With DFT (PBEsol), we obtain for NbRu2Pt (P4/mmm) a Debye temperature derived from elastic moduli of 478.6 K.
Calculations on AgTlSnCl6 (P312) with optB88-vdW yield a Debye temperature derived from elastic moduli of 112.0 K.